{"formula": "θ-CuGa2", "case": "-2.25% equibiaxial strain in (001)", "xc": "r2SCAN meta-GGA", "remark": "doubtful", "energy relative to the unstrained cell [meV/atom]": 8.784}
{"formula": "Ti3VO8", "sg": "P6_3mc", "xc": "r2SCAN meta-GGA", "remark": "doubtful: it includes the strain energy of another functional's geometry", "energy of formation [eV/atom]": -3.06}
{"formula": "ZrTaGe2", "sg": "R-3m", "xc": "DFT (PBE)", "volume [Å³/atom]": 19.3}
{"formula": "Fe4CoNi", "sg": "Pm", "xc": "PET-OMat-S (machine-learned potential)", "bulk modulus [GPa]": 171}
{"formula": "TaW2Mo", "sg": "F-43m", "xc": "PET-OMat-S (machine-learned potential)", "lowest optical phonon at the zone centre (negative if imaginary) [cm⁻¹]": 165.5}
{"formula": "Ga2AlN3", "sg": "P6_3mc", "xc": "r2SCAN meta-GGA", "energy of formation [eV/atom]": -0.97}
{"formula": "Fe2GaN3", "sg": "Imm2", "case": "+2.4% equibiaxial strain in (100)", "xc": "SevenNet-0 (machine-learned potential)", "energy relative to the unstrained cell [meV/atom]": 4.723, "mean in-plane stress, positive in tension [GPa]": 3.083}
{"formula": "SrAl4", "sg": "I4/mmm", "case": "on the lattice of SrGa4", "xc": "r²SCAN+D3(BJ)", "density of states within about 0.2 eV of the Fermi level [states/eV per atom]": 0.236}